First-principles data

Crystal	System	Functional	Remark	Result
surface reaction CH₂NH_ads → CH₂_ads + NH_ads on NiAl(100), Al termination	-	RPBE//rev-vdW-DF2	-	activation barrier from the adsorbed reactant 1.42 eV; energy of the transition state relative to the gas-phase reactant -0.72 eV
RhO(CH₂CHCHCH₂)* → RhO* + CH₂CHCHCH₂* on Rh(100)	-	RPBE//rev-vdW-DF2	-	activation barrier from the adsorbed reactant 0.52 eV
surface reaction C₂H₅* → C₂H₄* + H* over η2-CuAl(001) (Al/Cu termination, b < c < a setting)	-	optB88-vdW//rev-vdW-DF2	the same calculation in rev-vdW-DF2 missed its lab check	activation barrier from the adsorbed reactant 1.36 eV
RhCl₃* → RhCl₂* + Cl* on Al/Rh-terminated RhAl(110) with 4.9 preadsorbed C₂H₅ per nm²	1.01 nm² cell	optB88-vdW//rev-vdW-DF2	the same calculation in rev-vdW-DF2 missed its lab check on clean surfaces' barriers; the layer rearranges into a higher form than its reference, and a lower one may exist; further bonds break past the saddle	activation barrier from the adsorbed reactant 0.35 eV; energy of the transition state relative to the gas-phase reactant -2.95 eV; energy of the transition state less that on the clean surface, both relative to the gas 1.59 eV
the reaction CH2OH* → CH2* + OH* on Mo/Si-terminated tetragonal MoSi2(110)	-	RPBE//rev-vdW-DF2	-	activation barrier from the adsorbed reactant 0.47 eV
the reaction Ru(hfac)2(CO)2* → Ru(hfac)2(CO)* + CO* on Ru(0001) precovered with 0.6 hfac per nm²	1.59 nm² cell, hfac: hexafluoroacetylacetonate	rev-vdW-DF2	this method missed its lab check on clean surfaces' barriers; an adsorbed state may be short-lived	activation barrier from the adsorbed reactant 0.24 eV
N-transfer step from adsorbed NH₂N to the Ir(100) surface, NH₂N* → NH₂* + N*	-	rev-vdW-DF2	this method missed its lab check	activation barrier from the adsorbed reactant 0.56 eV
reaction Zr(CH3CH(CH2)CH3)F3* → Zr(CH3C(CH2)CH3)F3* + H* on Al-terminated D023-ZrAl3(110)	-	rev-vdW-DF2	this method missed its lab check; the barrier may be too low, as DFT didn't follow the whole path	activation barrier from the adsorbed reactant 0.39 eV
reaction Cu(acac)2* → Cu(acac)* + acac* on Al-terminated θ-CuAl2(001)	acac: acetylacetonate	RPBE//rev-vdW-DF2	the surface itself rearranges; the saddle has no imaginary mode on a rigid slab; it probably has a faster way to split; an earlier saddle may be higher	activation barrier from the adsorbed reactant 0.27 eV
surface reaction SiFCH₃_ads → CH₃_ads + SiF_ads on Mo₅Si₃(110), Si termination	-	r2SCAN+rVV10//rev-vdW-DF2	the same calculation in rev-vdW-DF2 missed its lab check	activation barrier from the adsorbed reactant 1.56 eV
reaction Ti(CH3CH(CH3)O)* → Ti* + CH3CH(CH3)O* on Si/Ti-terminated C54-TiSi2(131) (axes a < b < c)	-	rev-vdW-DF2	this method missed its lab check	activation barrier from the adsorbed reactant 0.69 eV
dissociation of adsorbed CH₃CH₂I into adsorbed CH₃CHI and H on Mo(110) at an EtCp precoverage of 2.3 nm⁻²	1.75 nm² cell	rev-vdW-DF2	this method missed its lab check on clean surfaces' barriers; a reactant or product has no intact minimum; further bonds break past the saddle	activation barrier from the adsorbed reactant 1.04 eV